HSE06 predicts that a (110) surface slab of cadmium oxide (about 11 Å thick) (remark: doubtful: this k-mesh is coarse for a metal) has an E_vac − E_CBM of 4.12 eV.

r2SCAN gives a (110) surface slab of CdSiSb2 (about 9 Å thick (on the ordered crystal's own axes)) an E_vac − E_CBM of 4.49 eV.

HSE06 predicts that BaVAsO6(11-20) (#149) (10.0 Å film) has an E_vac − E_CBM of 4.49 eV.

r2SCAN gives HgZnS2(010) (#33) (4.0 Å film) an E_vac − E_CBM of 3.81 eV.

PBEsol predicts that a neutral Te vacancy (site 2 of 2) in a sheet of SiTe2 (24-atom cell) (remark: doubtful: it relaxed to a cell whose proportions differ from the given one's by over 8%) has an E_vac − E_CBM of 3.85 eV.

vdW-DF-cx predicts that BaWN3(010) (#12) (5.8 Å film) has an E_vac − E_CBM of 1.53 eV.

HSE06+D3 predicts that an ultrathin sheet of Ga2Se5 (#12) (2 layers) has an E_vac − E_CBM of 3.68 eV.

PBEsol gives KCd2F5(100) (#71) (5.2 Å film) an E_vac − E_CBM of 3.93 eV.

HSE06 predicts that an ultrathin sheet of Sn3S4Se2 has an E_vac − E_CBM of 5.00 eV.

LDA gives the (010) surface of InGa2P2Sb (Imm2) (4.1 Å film) an E_vac − E_CBM of 4.06 eV.

HSE06 gives thallium hexafluoroantimonate(100) (#12) (3.8 Å film) an E_vac − E_CBM of 3.48 eV.

HSE12 gives a (001) surface slab of indium diiodide (about 11 Å thick, with Cl for the outermost I) an E_vac − E_CBM of 3.70 eV.